Computed values

Ga3Te2Se (No. 8) by PBE+D3(BJ) => formation energy -0.39 eV per atom
In3Ga5As8 (Cm) by DFT-PBE => formation energy -0.29 eV per atom
WMoGe2Si2 (No. 65) by PET-MAD-S 1.6 (machine-learned potential) => formation energy -0.15 eV per atom
TaSiC2 (No. 186) by DFT (LDA) (remark: doubtful: it includes the strain energy of another functional's geometry) => formation energy 0.12 eV per atom
WMoS3Te (No. 6), ultrathin sheet, layer number N = 1 by r2SCAN+rVV10 (remark: doubtful: it includes the strain energy of another functional's geometry) => formation energy -0.71 eV per atom
Au4Pb2P3Sb (No. 8) by DFT-PBE => formation energy 0.03 eV per atom
Sc2AlIn3N6 (No. 12) by DFT (LDA) => formation energy -0.97 eV per atom
Ge2Si (No. 119) by DFT-PBE => formation energy 0.03 eV per atom
Cr2SeTe (No. 99), ultrathin sheet, layer number N = 1 by DFT-PBEsol (remark: doubtful: it includes the strain energy of another functional's geometry) => formation energy -0.02 eV per atom
Ta2VC3 (No. 71) by DFT-PBEsol => formation energy -0.60 eV per atom
Ga6AsN5 (No. 157) by PET-MAD-S 1.6 (machine-learned potential) => formation energy -0.47 eV per atom
Ti3CN2 (No. 15) by MACE-MPA-0 (machine-learned potential) => formation energy -1.52 eV per atom
BaReH9 (No. 194) by DFT-PBE => formation energy -0.27 eV per atom
WMoSe4 (No. 12), ultrathin sheet, layer number N = 1 by DFT-r2SCAN (remark: doubtful: it includes the strain energy of another functional's geometry) => formation energy -0.66 eV per atom
Ga3Ge2 (No. 166) by DFT-PBE => formation energy 0.14 eV per atom
BN (P-6m2), sheet, 1 layer by revPBE (remark: doubtful: it includes the strain energy of another functional's geometry) => formation energy -1.19 eV per atom
In2Ga3AlN6 (No. 156) by r2SCAN+D3(BJ) (remark: doubtful: it includes the strain energy of another functional's geometry) => formation energy -0.57 eV per atom
CdHgSTe (No. 160) by PBE+D3 (remark: doubtful: it includes the strain energy of another functional's geometry) => formation energy -0.27 eV per atom
SiGe3 (No. 156) by DFT-r2SCAN => formation energy 0.03 eV per atom
MgCu2O3 (No. 59) by DFT-PBEsol => formation energy -1.32 eV per atom
CaZnCu4 (Cmmm) by revPBE (remark: doubtful: it includes the strain energy of another functional's geometry) => formation energy -0.13 eV per atom
AlGaAs2 (No. 8) by optB88-vdW (remark: doubtful: it includes the strain energy of another functional's geometry) => formation energy -0.43 eV per atom
TiNbCN (No. 187) by DFT-PBEsol => formation energy -1.07 eV per atom
Ge5STe4 (No. 8) by DFT-PBE (remark: doubtful: it includes the strain energy of another functional's geometry) => formation energy -0.09 eV per atom